DFT results

DFT-PBEsol predicts that AgAs (space group P-3m1) has a ΔE_f of 0.20 eV/atom. DFT-r2SCAN gives Be4ZnSe5 (space group R3m, rhombohedral) a ΔE_f of -0.89 eV/atom. PET-OMAD-S (machine-learned potential) gives In4BP2Sb3 (space group R3m, rhombohedral) a ΔE_f of 0.08 eV/atom. PET-OMAD-S (machine-learned potential) predicts that KNa2Au3Sb2 (space group R-3m, rhombohedral) has a ΔE_f of -0.39 eV/atom. DFT-HSE06 predicts that Sn3Se4Te2 (space group P-3m1, trigonal) (remark: doubtful: it includes the strain energy of another functional's geometry) has a ΔE_f of -0.26 eV/atom. DFT-HSE06 predicts that K2SrPb2Se4 (space group C2/m, monoclinic) has a ΔE_f of -1.14 eV/atom. rev-vdW-DF2 gives RbKAuSb (space group P21/m, monoclinic) a ΔE_f of -0.50 eV/atom. PET-OMAD-S (machine-learned potential) gives Pb3GeSn2 (space group P3m1, trigonal) a ΔE_f of 0.19 eV/atom. DFT-r2SCAN predicts that Nb2Ru2CN2 (space group Imm2, orthorhombic) has a ΔE_f of -0.28 eV/atom. DFT-PBEsol predicts that Sr4CdSnP2As2 (space group Pm, monoclinic) has a ΔE_f of -0.83 eV/atom. DFT-PBEsol predicts that CrGaV2O8 (space group C2/m, monoclinic) has a ΔE_f of -2.20 eV/atom. DFT-HSE06 gives RbCsSe (space group P4/nmm, tetragonal) a ΔE_f of -1.07 eV/atom.